DFT results

Formula & Theory & Shortest centre–ligand Sn–N bond length [Å] & r$_{max}$(Sn–N), central atom to ligand [Å] & q$_{IAO}$ of the central Sn [e] & QTAIM charge on the central Sn [e] & Distance between the two central atoms [Å] \\
\hline
gaseous [Sn(NEt2)2]2 & PBE0-D3(BJ) & 2.063 & 2.298 & 0.67 & 1.15 & 3.406 \\